First-principles data

Within HSE06 hybrid DFT, triclinic AgAlSnTe3S [P1, No. 1] is found to have a calculated band gap of 1.70 eV.
tetragonal CaCuTeF [P4/nmm, No. 129] (+1.5% equibiaxial strain in (001)) was studied in HSE06 hybrid DFT, where its calculated band gap equals 2.59 eV.
Within RS-DDH, CuC2N3 [Cmcm] is found to have a calculated band gap of 3.87 eV.
Within evGW0@r2SCAN, cubic ordered Mg1.25Cd0.75C [P-43m, No. 215] is found to have a calculated band gap of 0.57 eV.
monoclinic AgBS2 [C2/c, No. 15] was studied in r2SCAN+rVV10, where its calculated band gap equals 1.85 eV.
monoclinic ZrTaNbSi6 [P2, No. 3] was studied in HSE06 hybrid DFT, where its calculated band gap equals 0.00 eV.
orthorhombic Mo2Ru3Ag2Rh [Amm2, No. 38] was studied in HSE06 hybrid DFT, where its calculated band gap equals 0.00 eV.
Within HISS, tetragonal Ba2SrLa3Ca6 [I4mm, No. 107] (+1.5% equibiaxial strain in (110)) is found to have a calculated band gap of 0.00 eV.
trigonal SrCaNI [P-3m1, No. 164] was studied in PBE0, where its calculated band gap equals 3.75 eV.
tetragonal Zn2SiO4 [I-42m, No. 121] (under 3 GPa) was studied in HSE06 hybrid DFT, where its calculated band gap equals 4.70 eV. As measured, Zn2SiO4 (willemite, R-3) at ambient pressure has a band gap of 5.4 eV.
Si2Al [P4/mmm] (on the lattice of Ga2Al) was studied in SCAN, where its calculated band gap equals 0.00 eV.
TiCuAl [Imma] was studied in DFT (PBEsol), where its calculated band gap equals 0.00 eV.
Within HSE06 hybrid DFT, WO2 [Fm-3m] (-1% biaxial strain in the (001) plane) is found to have a calculated band gap of 0.00 eV.
Within DD-r2SCANH, tetragonal ordered Ga0.2Al0.8N [I4/m, No. 87] (+1% uniaxial deformation along [001]) is found to have a calculated band gap of 5.38 eV.
orthorhombic TaW3Nb2 [Cmm2, No. 35] (lattice parameters set to TaW3Mo2 values) was studied in r2SCAN+SOC, where its calculated band gap equals 0.00 eV.
Within DFT-LDA, monoclinic ordered Cs0.5Rb0.5KAuP [Pm, No. 6] is found to have a calculated band gap of 0.73 eV.